Calculated properties

Task: estimate the rev-vdW-DF2 result for SiCl₂I₂ on the silicon-terminated IrSi(011) surface, Miller index referred to axes b < a < c.
Answer: d(I_ads–Si_surf), shortest 2.94 Å, d(I_ads–Ir_surf), shortest 2.87 Å, intra-adsorbate Cl–Si bond length 2.06 Å and longest intra-adsorbate Si-I bond length 2.54 Å

Q: What does rev-vdW-DF2 give for I2 adsorbed on Si-terminated tetragonal WSi2(112) (remark: some starts fell apart, so it may be short-lived)?
A: The d(I_ads–Si_surf), shortest is 2.57 Å and the intra-adsorbate I–I bond length is 2.98 Å.

Task: estimate the rev-vdW-DF2 result for SiClI₃(ads) on Si-terminated MoSi₂(112), tetragonal phase (remark: an adsorbate has partly split).
Answer: d(I_ads–Si_surf), shortest 2.58 Å, intra-adsorbate Cl–Si bond length 2.13 Å and longest intra-adsorbate Si-I bond length 3.12 Å

Q: What does rev-vdW-DF2 give for SiCl2I2 adsorbed on Si-terminated ZrSi2(021) (axes c < a < b)?
A: The d(I_ads–Si_surf), shortest is 3.01 Å, the d(I_ads–Zr_surf), shortest is 3.15 Å, the intra-adsorbate Cl–Si bond length is 2.08 Å and the intra-adsorbate Si–I bond length is 2.64 Å.